DFT results

compound  system  theory  remark  result
hydroxyl-terminated α-Al₂O₃(0001) (15.3 μ-OH/nm²)  band of the bend of OH bonded to two Al (the 4th highest in wavenumber of 4 such; one mode per cell) at the reacting site after the step O-H* + Si(nPr)Cl3 → O-Si(nPr)Cl2* + HCl, 1.4 nm² cell  r²SCAN+rVV10  not checked against measurements; the product may have lower forms; less sure, as it couples to atoms that were held  I_IR per cell (E ⊥ surface) 32 km/mol
reactant complex of the gas-phase protolysis Ni(Me-amd)2 + N2H4 → Ni(Me-amd)(NH2NH) + HMe-amd  singlet; HMe-amd: N,N'-dimethylacetamidine, Me-amd: N,N'-dimethylacetamidinate  ωB97X-D3(BJ)  -  d(H–N) for the bond formed by the reaction 1.79 Å; Mayer bond order of the H–N bond formed in the reaction 0.12